When TbMg(110)/InS(100) is calculated with r2SCAN+rVV10 (remark: this method failed a lab check: work of separation), the work of separation is 2.07 J m⁻².